Simulation summary

vdW-DF-C09 predicts that rhodium at the tin position (Rh_Sn) in pyrochlore La₂Sn₂O₇ (1 in 8) has a total spin magnetic moment of the cell of 1 Bohr magnetons and a max. atomic spin moment m_s of 0.605 Bohr magnetons. LDA predicts that ruthenium at the titanium position (Ru_Ti) in MgAgAs-type TiPtGe (1 in 8) (remark: doubtful: the moment doesn't fit the electron count, so bands are partly filled on this k-mesh) has a total spin magnetic moment of the cell of 2.522 Bohr magnetons and a max. atomic spin moment m_s of 1.109 Bohr magnetons. LDA predicts that germanium at the gallium position (Ge_Ga) in SC16 GaAs (6.25% Ge) (remark: doubtful: the k-mesh, or the interpolation on it, may be too coarse) has a total spin magnetic moment of the cell of 0.404 Bohr magnetons and a max. atomic spin moment m_s of 0.041 Bohr magnetons. r2SCAN+D3(BJ) predicts that a neutral missing indium atom (v_In) (site 2 of 3) in Sc₂In₃Ga₃N₈ (Cm) (32-atom cell) has a total spin magnetic moment of the cell of 3 Bohr magnetons and a max. atomic spin moment m_s of 0.710 Bohr magnetons. r²SCAN predicts that a neutral missing magnesium atom (v_Mg) in K₂MgCl₂I₂ (I4/mmm) (35-atom cell) has a total spin magnetic moment of the cell of 2 Bohr magnetons and a max. atomic spin moment m_s of 0.458 Bohr magnetons. r2SCAN+D4 predicts that nitrogen at the oxygen position (N_O) (site 3 of 3) in Ca₃ZnO₄ (Pmn2₁) (1 in 16) has a total spin magnetic moment of the cell of 1 Bohr magnetons and a max. atomic spin moment m_s of 0.693 Bohr magnetons. r²SCAN predicts that a neutral F vacancy (site 1 of 6) in NaCuZr2F11 (P-1) (30-atom cell) (remark: doubtful) has a total spin magnetic moment of the cell of 0.377 Bohr magnetons and a max. atomic spin moment m_s of 0.594 Bohr magnetons. LDA gives a neutral missing copper atom (v_Cu) in BaCu₂GeS₄ (P3₁21) (24-atom cell) (remark: doubtful) a total spin magnetic moment of the cell of 0.477 Bohr magnetons and a max. atomic spin moment m_s of 0.069 Bohr magnetons. GGA-PBEsol predicts that aluminum at the carbon position (Al_C) in MgSnC₂O₆ (R-3) (1 in 14) has a total spin magnetic moment of the cell of 1 Bohr magnetons and a max. atomic spin moment m_s of 0.062 Bohr magnetons. GGA-PBEsol predicts that manganese at the lutetium position (Mn_Lu) in M-type LuTaO₄ (1 in 4) has a total spin magnetic moment of the cell of 4 Bohr magnetons and a max. atomic spin moment m_s of 3.297 Bohr magnetons. r2SCAN+D3(BJ) gives molybdenum at the tungsten position (Mo_W) (site 1 of 3) in TaW₃Se₇Te (P3m1) (8.33% Mo) (remark: doubtful) a total spin magnetic moment of the cell of 3.352 Bohr magnetons and a max. atomic spin moment m_s of 0.407 Bohr magnetons. HSE06 predicts that Sc substituting for W in a sheet of WSe2 (14.3% Sc) (remark: doubtful) has a total spin magnetic moment of the cell of 0.500 Bohr magnetons. LAK gives a neutral Cd vacancy (next to 4 S) in Cd6S4SeTe (R3) (24-atom cell) (remark: doubtful: the moment doesn't fit the electron count, so bands are partly filled on this k-mesh) a total spin magnetic moment of the cell of 0.692 Bohr magnetons and a max. atomic spin moment m_s of 0.110 Bohr magnetons. MGGAC gives a neutral missing aluminum atom (v_Al) (site 2 of 3) in InGaAl₃P₅ (P1) (40-atom cell) a total spin magnetic moment of the cell of 2.995 Bohr magnetons and a max. atomic spin moment m_s of 0.326 Bohr magnetons. mBEEF predicts that chlorine at the oxygen position (Cl_O) (2-fold site) in MnHfAs₂O₈ (I-4m2) (1 in 24) (remark: not the ground state) has a total spin magnetic moment of the cell of 14 Bohr magnetons and a max. atomic spin moment m_s of 4.615 Bohr magnetons. r²SCAN gives bismuth at the tellurium position (Bi_Te) (6-fold site) in BaCaMnTe₃ (Cmcm) (1 in 18) (remark: not the ground state) a total spin magnetic moment of the cell of 29 Bohr magnetons and a max. atomic spin moment m_s of 4.457 Bohr magnetons.